DFT (PBE) gives A15 AuV3 (space group Pm-3n, cubic) a formation energy from the elements of -0.1 eV per atom.

r²SCANh gives Cd4Na2S5 (space group R3m, rhombohedral) a calculated energy band gap of 2.2 eV.

r²SCAN+rVV10 predicts that MnNiS2 (space group Pmc2_1, orthorhombic) has a formation energy from the elements of -0.7 eV per atom.

r²SCAN+U gives α-O5SV a formation energy from the elements of -1.9 eV per atom. Measurements on O5SV (phase not stated) find a formation enthalpy of -312.5 kcal/mol, or -1.936 eV/atom (298 K).

DFT (PBE) predicts that NiP2 (space group R-3m) (no spin) has a formation energy from the elements of -0.3 eV per atom. In experiments on NiP2 (C2/c), the formation enthalpy is -129.3 kJ/mol (298 K, relative to white phosphorus).

HSE06 hybrid DFT gives PtTe2I6 (space group P-1) a calculated minimum direct band gap of 1.36 eV.

r²SCAN+U gives CePO4 (space group P6222) (remark: the magnetic order is undecided) a maximum on-site magnetic moment of 0.96 μB, a magnetisation μ_0M of 0.04 T and an energy advantage of parallel spin alignment over the best alternative arrangement of 0.0 meV per magnetic atom.

r2SCAN meta-GGA predicts that AuTi2Zn (space group I4/mmm, tetragonal) has a formation energy from the elements of -0.4 eV per atom.